When the (1 1 0) facet of BeBrF (Pbcm, No. 57) is calculated with r2SCAN+rVV10, the surface energy is 0.09 J/m². When the (1 1 2) facet of BW₂ (I4/mcm, No. 140) is calculated with PBEsol, the surface energy is 3.73 J/m². When the (1 1 0) facet of Al₃Ca₂Mn (C2, No. 5) is calculated with r²SCAN, the surface energy is 1.04 J/m². When the (1 0 0) facet of CsF₆Fr₂Sc (Fm-3m, No. 225) is calculated with r²SCAN, the surface energy is 0.31 J/m². When the (0 1 0) facet of As₁₄CrCs₁₀I₂O₄ (P1, No. 1) (non-spin-polarized) is calculated with r2SCAN+rVV10 (remark: may be polar), the surface energy is 0.23 J/m². When the (10-12) facet of BeOs₃Si₂Zr₃ (P-62m, No. 189) is calculated with r²SCAN, the surface energy is 2.81 J/m². When the (331) surface of Hg2PoTe (Cmmm) is calculated with r2SCAN+rVV10, the surface energy is 0.17 J/m². When the (20-23) surface of Ru2B3 (P63/mmc) is calculated with r²SCAN, the surface energy is 3.01 J/m². When the (311) surface of TmFeRh2 (Fm-3m) is calculated with r²SCAN, the surface energy is 1.73 J/m². We ran r²SCAN on the (1 1 1) facet of Al₂BaI₈ (P-4n2, No. 118) and found that its surface energy is 0.07 J/m². We ran r2SCAN+rVV10 on the (10-11) facet of Hg₃K₂Sn₂ (R-3m, No. 166) and found that its surface energy is 0.34 J/m². We ran r²SCAN on the (2 2 1) facet of MnMo (Pm-3m, No. 221) and found that its surface energy is 2.42 J/m². When the (01-12) surface of Al3SbTe3 (R3m) is calculated with r²SCAN (remark: may be polar), the surface energy is 0.47 J/m². When the (2 0 1) facet of PdRhSn (Pnma, No. 62) is calculated with r²SCAN, the surface energy is 1.41 J/m². When the (1 0 -1) facet of AlCo₃NiSi₃ (P1, No. 1) (non-spin-polarized) is calculated with r²SCAN, the surface energy is 2.23 J/m². When the (1 1 1) facet of ordered Ta₀.₁₂₅Nb₀.₈₇₅Mn₂Sn (F-43m, No. 216) is calculated with r²SCAN, the surface energy is 1.41 J/m².